First-principles data

compound  system  functional  remark  difference in gas-referenced transition-state energy between the covered and clean surfaces (covered − clean) [eV]
reaction Ru(chd)(CO)3* → Ru(cyclo[CH2CHCHCHCHCH])(CO)3* + H* on Ru(10-15) precovered with 5.9 O per nm²  1.69 nm² cell, chd: 1,3-cyclohexadiene  r2SCAN+rVV10//rev-vdW-DF2  the same calculation in rev-vdW-DF2 missed its lab check on clean surfaces' barriers; the layer rearranges into a higher form than its reference, and a lower one may exist; the search may have missed a lower arrangement of the layer; the clean surface was searched harder than the layer; it binds differently on the clean surface  2.25
Mo((CH3)3CN)2(N(CH3)2)2* → Mo(CH3C(CH2)(CH3)N)((CH3)3CN)(N(CH3)2)2* + H* step on Mo(321) with a preadsorbed NH layer of 9.0 nm⁻²  supercell area of 1.67 nm²  r2SCAN+rVV10//rev-vdW-DF2  the same calculation in rev-vdW-DF2 missed its lab check on clean surfaces' barriers; the barrier may be far too high, as the path may not begin at the reactant's lowest pose; the search may have missed a lower arrangement of the layer; the clean surface was searched harder than the layer; it binds differently on the clean surface  4.60